Calculated properties

Formula & System & observed & Method & Result \\
\hline
monteponite (CdO) & - & a = 4.695 Å (298 K), density = 8.15 g/cm³ (rock-salt) & PBE & lattice constant a 4.783 Å; density 7.796 g/cm³; mean distance to the nearest neighbour 2.391 Å; mean distance from Cd to its 6 nearest neighbours 2.391 Å \\
corundum-type In$_{2}$O$_{3}$ & (0001) slab, t$_{film}$ = 7.4 Å & - & revPBE & surface energy 0.89 J/m² \\
cuprite (Cu$_{2}$O) & (111) slab, t$_{film}$ = 7.3 Å & - & PBEsol & surface energy 0.94 J/m² \\
rutile MoO$_{2}$ & (001) slab, t$_{film}$ = 4.8 Å & MoO2 (P21/c): work function = 5.9 eV (photoemission spectroscopy) & PBE & work function 3.21 eV \\